First-principles data

Within ωB97M-V//r²SCAN+rVV10, O$_{2}$ precursor or reactant on an unpassivated β-Si$_{3}$N$_{4}$(10$\bar{1}$0) surface (coverage 0.76 per nm², intact) (remark: not checked against measurements; a bond of the surface opens) is found to have an E$_{slab}$+ads − E$_{slab}$ − E$_{ads}$,free of -3.58 eV.
An O atom (bonded to 2 In and 1 Ga; 2.76 Å from the defect) at interstitial H (charge -1; as H on metal; nearest metals Ga at 1.5 Å, Ga at 1.7 Å, Ga at 2.9 Å, In at 3.0 Å and In at 3.3 Å) in amorphous In-Ga oxide (In:Ga = 1:1) was studied in LAK on r²SCAN geometries (remark: such values missed their lab check; a learned potential made the glass; usually not the lowest form at this charge), where its electric quadrupole coupling constant C_Q of the O-17 nucleus equals 5.97 MHz.
Se$_{O}$ in rhombohedral BaTiO$_{3}$ (with the pure elements as reservoirs) was studied in rev-vdW-DF2 with HSE06 band edges (remark: not checked against measurements), where its formation energy (E$_{F}$ = E$_{g}$/2) equals 5.68 eV and its favored charge state for the Fermi level at the gap center equals 0.00 e.
the gas-phase protolysis Pt(MeCp)(CH3)3 + CH3CH(CH3)OH → Pt(CH3CH(CH3)O)(MeCp)(CH3)2 + CH4 was studied in ωB97X-D3(BJ), where its entropy change of the reaction at 298 K and 1 bar equals -57.7 J/(mol K).
The reaction Si-O + H2 → Si-H + H-O of one molecule with one Si-O bond in amorphous La2Si2O7 (at one 1.61 Å bond picked as typical, with the attacked Si bonded to 4 O, and the leaving O to 1 Si and 2 La at angles of 95° and 139° to the bond) was studied in PBE0-D3(BJ) on r²SCAN+rVV10 geometries (remark: a learned potential made the glass; the attacked bond doesn't fully break), where its calculated E$_{g}$ (Γ point, TS) equals 5.81 eV and its calculated HOMO–LUMO gap of the product cell at Γ equals 6.57 eV.
the formation of Rh(N(CH$_{3}$)$_{2}$)F$_{5}$ and SiH$_{3}$F from RhF$_{6}$ and SiH$_{3}$N(CH$_{3}$)$_{2}$ by gas-phase ligand exchange was studied in transition-state theory with Eckart tunneling on PBE0-D3(BJ)//ωB97X-D3(BJ) (remark: not checked against measurements; in ωB97M-V at 300 °C it's limited by collisions, so only an upper bound; needs a change of spin, so may be far slower; overstated, as the saddle lies below the reactants; a path in another spin may be far faster), where its lg(k/cm³ molecule⁻¹ s⁻¹) for reaction on the quartet spin surface at 100 °C and p → ∞ equals -9.5, its lg(k/cm³ molecule⁻¹ s⁻¹) for reaction on the quartet spin surface at 200 °C and p → ∞ equals -9.5, its lg(k/cm³ molecule⁻¹ s⁻¹) for reaction on the quartet spin surface at 300 °C and p → ∞ equals -9.4 and its lg(k/cm³ molecule⁻¹ s⁻¹) for reaction on the quartet spin surface at 400 °C and p → ∞ equals -9.4.
Within LAK on r²SCAN geometries, an O atom (bonded to 1 Ga and 3 Zn; 3.10 Å from the defect) at an O vacancy (charge +2; the missing O was bonded to 1 Ga and 2 Zn; nearest metals Zn at 2.3 Å, Zn at 2.4 Å, Ga at 2.5 Å, Zn at 2.9 Å and Ga at 3.0 Å) in amorphous In-Ga-Zn oxide (In:Ga:Zn = 1:3:6) (remark: such values missed their lab check; a learned potential made the glass) is found to have an electric quadrupole coupling constant C_Q of the O-17 nucleus of -2.21 MHz.
Within rev-vdW-DF2 on r²SCAN+rVV10 geometries, lone cadmium atom on a free-standing one-layer 1T-SnS$_{2}$ membrane with two S vacancies, one in each face and as near each other as possible (remark: not checked against measurements) is found to have a permeation barrier across the sheet, referenced to the landing site of 0.79 eV.
the gas-phase dissociative electron attachment e⁻ + Ti(OtBu)4 → Ti(OtBu)3 + OtBu⁻ was studied in r²SCAN-D4//ωB97X-D3(BJ) (remark: not checked against measurements), where its thermochemical threshold at 0 K equals 2.56 eV.
A surface F atom (bonded to 2 Hf, and to Hf of the adsorbate; 0.1 Å above the adsorbate-free surface's top heavy atom) beside intact adsorbed Hf(NMe2)4 on monoclinic HfO$_{2}$(001) after fluorination, with 7.6 F atoms/nm² in bridge sites (coverage 0.95 per nm²) was studied in r²SCAN on r²SCAN+rVV10 geometries (remark: one of several forms of this termination; the surface is metastable, as it has a lower form), where its ground-state q$_{Bader}$(F) equals -0.78 e and its Bader charge of F with the core hole (hole charge included) equals -0.05 e.
Within r²SCAN+rVV10, initially bare α-quartz SiO2(0001), closed by siloxane bridges, after replacing 4.9 O per nm² by S (1.44 nm² cell) (remark: from a provisional projection) is found to have a mean S-Si ICOHP for added S bonded to 2 Si of -6.94 eV and an avg. S-Si bond order from ICOBI, added S on 2 Si of 0.90.
The Al$_{Zr}$-Ta$_{Zr}$ complex in monoclinic ZrO$_{2}$ (space group No. 14) (charge -1, spin 1/2, about C1 symmetry, nucleus: Zr with 7 O at 2.06 to 2.34 Å, 3.24 Å from the atom with the most spin) was studied in r²SCAN on HSE06 geometries (remark: hardly checked against measurements for such a metal; the isotropic part lacks core polarization; in a test radical the isotropic part was over 25% off the all-electron value), where its axial hyperfine parameter b of ⁹¹Zr (defined by A∥ = a + 2b) equals 2.46 MHz.
A surface Ru atom (bonded to 2 H and 9 Ru, and to Si of the adsorbate; level with the adsorbate-free surface's top heavy atom; one of 2 alike) beside intact adsorbed SiH2 on 1 ML H(fcc)/Ru(0001) (coverage 0.99 per nm²) was studied in RPBE ΔSCF on r²SCAN+rVV10 geometries (remark: its lab check passed, but had no case like this; a bond of the surface opens), where its Ru 3d5/2 core-level binding energy (CLBE, Fermi-level reference, aligned to one measured peak) equals 279.81 eV and its E$_{B}$(Ru 3d5/2) − E$_{B}$(substrate Ru 3d5/2) equals -0.19 eV.
The N$_{O}$-Zn$_{Sn}$ complex in rutile SnO$_{2}$ (charge +2, spin 1/2, about C1 symmetry, nucleus: Zn with 3 O at 1.86 to 1.91 Å and 1 N at 2.17 Å, part of the defect, 2.17 Å from the atom with the most spin) was studied in r²SCAN on HSE06 geometries, where its eQV_zz/h (⁶⁷Zn) equals 39.2 MHz and its local spin population from Voronoi analysis equals 0.035 electrons.
Within r²SCAN-D4/SMD//B3LYP-D4 with no outer waters, the aqueous conversion of [Hf(C6H4O2)2(OH)2]²⁻ (distorted octahedral, singlet, ligand bound by 4 phenolic O) to [Hf(C6H4O2)(C6H5O2)(OH)3]²⁻ (octahedral, singlet, ligand bound by 3 phenolic O, protonated at phenolic O) (balanced by liquid water; ligand, in any protonation state: catecholate) (remark: not checked against measurements) is found to have a ΔG⦵ at 25 °C of 18.7 kJ/mol.
an O vacancy in the interfacial region of orthorhombic HfO$_{2}$(100) on amorphous SiO$_{2}$ (0.3 Å into the orthorhombic HfO2 from interface 2, at a site bonded to 2 Hf + 1 Si) was studied in HSE06 (remark: one site in one model; this method missed its lab check; includes rebonding), where its vertical level for charge -2 → -1 above the VBM of orthorhombic HfO$_{2}$ equals 4.31 eV, its Franck-Condon relaxation energy in charge state -1 after the vertical transition from -2 equals 1.22 eV and its mass-weighted atomic displacement on charge capture or emission, ΔQ (-1/-2) equals 5.6 amu^½ Å.